Crystal	Symmetry	System	Method	Remark	Result
tetragonal SnRh2Ti	I4/mmm, tetragonal	titanium-site manganese, 1 in 8	LDA	-	electronic density of states near the Fermi level (within about 0.4 eV) 0.613 states/eV per atom; spin polarization near the Fermi level 4.04 %; net magnetic moment of the simulation cell (spin only) 4.374 μB; largest single-site spin moment (m_max) 3.572 μB
monoclinic SnRuLa(001)	C2/m, monoclinic	19.9 Å film	GGA-PBEsol	-	γ_surf 0.90 J/m²
monoclinic Cu4Tl3NaTe2O12	C2/m, monoclinic	copper-site antimony, 1 in 8	r²SCAN	not the ground state; doubtful	substitution energy 0.36 eV
cubic InAgAuY	F-43m, cubic	-	PET-OMAD-S (machine-learned potential)	-	bulk elastic modulus 91 GPa
trigonal Zn2MgSrGe2	P-3m1, trigonal	neutral germanium self-interstitial, 24-atom cell	GGA-PBEsol	-	electronic density of states near the Fermi level (within about 0.4 eV) 0.278 states/eV per atom
Ir4Zn5	I4/mmm	(110) surface, 16.9 Å film	r²SCAN	-	electronic density of states near the Fermi level (within about 0.2 eV) 0.691 states/eV per atom
monoclinic Ni3GeSi2	P21/m, monoclinic	neutral germanium-on-nickel antisite defect (next to 1 Ge, 4 Ni and 5 Si), 24-atom cell	LDA	-	electronic density of states near the Fermi level (within about 0.4 eV) 0.431 states/eV per atom
cubic SnTlTi6C2	Fm-3m, cubic	-	HSEsol	-	polycrystalline longitudinal elastic wave velocity vl 6.215 km/s; vt (polycrystal) 3.253 km/s; Debye temperature ΘD from the average sound velocity 443.2 K